Q: What does r2SCAN meta-GGA give for the point defect B_{i} in alpha-gallium oxide?
A: The Bader charge on B for defect charge state q = +3 is 2.41 e and the Bader charge on B for defect charge state q = +1 is 1.41 e.

Task: estimate the r2SCAN meta-GGA result for the point defect B_{As} in zinc-blende aluminum arsenide.
Answer: Bader charge on B for defect charge state q = 0 -2.48 e and Bader charge on B for defect charge state q = -2 -3.02 e

Task: estimate the r2SCAN+rVV10 result for the point defect B_{In} in zinc-blende indium antimonide (F-43m).
Answer: Bader charge on B for defect charge state q = 0 -0.29 e

Task: estimate the r2SCAN+rVV10 result for the point defect B_{Cd} in wurtzite cadmium selenide (P6_3mc).
Answer: Bader charge on B for defect charge state q = +1 0.79 e

Task: estimate the r2SCAN meta-GGA result for the point defect B_{i} in YAG (YAG) (Ia-3d) (remark: this charge state isn't settled).
Answer: Bader charge on B for defect charge state q = -1 -0.45 e

Task: estimate the r2SCAN+rVV10 result for B on Sn's site in α-SnO (P4/nmm).
Answer: Bader charge on B for defect charge state q = +1 2.39 e

Task: estimate the r2SCAN meta-GGA result for the point defect B_{Ca} in calcium fluoride (CaF2) (Fm-3m).
Answer: Bader charge on B for defect charge state q = +1 2.53 e, Bader charge on B for defect charge state q = -1 0.96 e, Bader charge on B for defect charge state q = -2 0.22 e and Bader charge on B for defect charge state q = -3 -0.42 e

Task: estimate the HSE06 hybrid DFT result for interstitial B in a stack of monoclinic HfO2(001) sandwiched between Ti3AlC(001) electrodes (at interface 1, within the outer electrode plane, coverage 7.5×10¹³ cm⁻²) (remark: one site in one model; run without spin).
Answer: Bader charge of the B atom -2.63 e

Q: What does r2SCAN meta-GGA give for the point defect B_{W} in tungsten trioxide (WO3) (P2_1/c) (remark: this charge state isn't settled)?
A: The Bader charge on B for defect charge state q = +3 is 2.45 e, the Bader charge on B for defect charge state q = +2 is 2.45 e and the Bader charge on B for defect charge state q = -3 is 2.43 e.

Q: What does r2SCAN meta-GGA give for the point defect B_{i} in anosovite-type tantalum(V) nitride?
A: The Bader charge on B for defect charge state q = +3 is 2.26 e.

Task: estimate the r2SCAN meta-GGA result for interstitial B in wurtzite AlN (P63mc).
Answer: Bader charge on B for defect charge state q = -3 -2.18 e

Task: estimate the r2SCAN+rVV10 result for B on Mo's site in 3R-MoS2 (R3m).
Answer: Bader charge on B for defect charge state q = 0 1.58 e and Bader charge on B for defect charge state q = -2 1.57 e

Q: What does r2SCAN meta-GGA give for the point defect B_{i} in 3C-silicon carbide?
A: The Bader charge on B for defect charge state q = +3 is 1.77 e, the Bader charge on B for defect charge state q = +2 is 1.38 e and the Bader charge on B for defect charge state q = +1 is 0.79 e.

Task: estimate the r2SCAN+rVV10 result for the point defect B_{Ge} in α-germanium telluride.
Answer: Bader charge on B for defect charge state q = +1 0.01 e, Bader charge on B for defect charge state q = 0 -0.05 e and Bader charge on B for defect charge state q = -1 -0.12 e

Q: What does r2SCAN meta-GGA give for the point defect B_{i} in cubic diamond (carbon) (remark: the guest may have taken a host atom's site; this charge state isn't settled)?
A: The Bader charge on B for defect charge state q = 0 is 1.95 e, the Bader charge on B for defect charge state q = -1 is 1.98 e and the Bader charge on B for defect charge state q = -2 is 2.01 e.

Task: estimate the r2SCAN meta-GGA result for the point defect B_{O} in zircon-type hafnium silicate.
Answer: Bader charge on B for defect charge state q = +5 2.43 e, Bader charge on B for defect charge state q = +3 1.60 e, Bader charge on B for defect charge state q = +2 0.42 e, Bader charge on B for defect charge state q = +1 -0.15 e, Bader charge on B for defect charge state q = 0 -0.89 e and Bader charge on B for defect charge state q = -1 -1.52 e

Task: estimate the r2SCAN meta-GGA result for the point defect B_{i} in cubic strontium titanate (Pm-3m).
Answer: Bader charge on B for defect charge state q = +3 2.36 e

Q: What does r2SCAN meta-GGA give for the point defect B_{i} in cubic aluminum phosphide (remark: this charge state isn't settled)?
A: The Bader charge on B for defect charge state q = -1 is -1.31 e.

Q: What does r2SCAN meta-GGA give for the point defect B_{i} in o-hafnium oxide (Pca2_1)?
A: The Bader charge on B for defect charge state q = +3 is 2.40 e, the Bader charge on B for defect charge state q = +1 is 1.33 e and the Bader charge on B for defect charge state q = -1 is 0.24 e.

Q: What does r2SCAN meta-GGA give for the point defect B_{Si} in silicon carbodiimide nitride (Si2CN4) (Aea2)?
A: The Bader charge on B for defect charge state q = -1 is 2.32 e.

Q: What does r2SCAN+rVV10 give for the point defect B_{i} in cristobalite-like germanium diselenide (I-42d)?
A: The Bader charge on B for defect charge state q = 0 is 0.65 e and the Bader charge on B for defect charge state q = -1 is 0.65 e.

Task: estimate the r2SCAN meta-GGA result for the point defect B_{i} in ordered In0.125Al0.875N (Cm) (ordered alloy).
Answer: Bader charge on B for defect charge state q = +3 2.22 e, Bader charge on B for defect charge state q = +2 1.56 e, Bader charge on B for defect charge state q = +1 0.77 e and Bader charge on B for defect charge state q = 0 0.04 e